Calculated properties

Crystal; Space group; Theory; Lowest optical phonon at the zone centre (negative if imaginary) [cm⁻¹]
Zr3S2Se4; P-3m1; r2SCAN+rVV10; 21.35